| Compound | Symmetry | Theory | Electronic density of states near the Fermi level (within about 0.2 eV) [states/eV per atom] | Average vF [10⁵ m/s] |
|---|---|---|---|---|
| Ti₂Ag | I4/mmm | DFT (LDA) | 0.760 | 3.187 |